Calculated properties

[r²SCAN] monoclinic CaAsP (Pm, monoclinic), evaluated at temperature T = 600 K: 100 × F_cubic/F_harmonic at classical thermal displacements = 28, percentage share of four-phonon interactions in the scattering of heat-conducting phonons = 9, percentage contribution of tunneling to thermal conductivity = 8
[r²SCAN] GdVO4 (P4/nbm), at 300 K: 100 × F_cubic/F_harmonic at classical thermal displacements = 15, percentage share of four-phonon interactions in the scattering of heat-conducting phonons = 3, percentage contribution of tunneling to thermal conductivity = 5
[r²SCAN] monoclinic aluminum tantalate (AlTaO₄) (C2/m, monoclinic), evaluated at temperature T = 300 K: 100 × F_cubic/F_harmonic at classical thermal displacements = 12, percentage share of four-phonon interactions in the scattering of heat-conducting phonons = 3, percentage contribution of tunneling to thermal conductivity = 2
[r2SCAN+rVV10] CoFeS2 (Aem2), at 600 K: 100 × F_cubic/F_harmonic at classical thermal displacements = 29, percentage share of four-phonon interactions in the scattering of heat-conducting phonons = 24, percentage contribution of tunneling to thermal conductivity = 4
[r²SCAN] orthorhombic barium niobium fluoride Ba₃NbF₁₀ (Cmcm, orthorhombic), evaluated at temperature T = 300 K: 100 × F_cubic/F_harmonic at classical thermal displacements = 18, percentage share of four-phonon interactions in the scattering of heat-conducting phonons = 16, percentage contribution of tunneling to thermal conductivity = 28
[r2SCAN+U] orthorhombic gadolinium chromite (GdCrO₃) (Pnma, orthorhombic), evaluated at temperature T = 600 K: 100 × F_cubic/F_harmonic at classical thermal displacements = 19, percentage share of four-phonon interactions in the scattering of heat-conducting phonons = 11, percentage contribution of tunneling to thermal conductivity = 11
[r2SCAN+U] Cu2NiO4 (C2/c), at 300 K: 100 × F_cubic/F_harmonic at classical thermal displacements = 16, percentage share of four-phonon interactions in the scattering of heat-conducting phonons = 9, percentage contribution of tunneling to thermal conductivity = 5
[r²SCAN] orthorhombic Cs₃NaPb₄ intermetallic (Cmcm, orthorhombic), evaluated at temperature T = 300 K: 100 × F_cubic/F_harmonic at classical thermal displacements = 26, percentage share of four-phonon interactions in the scattering of heat-conducting phonons = 15, percentage contribution of tunneling to thermal conductivity = 26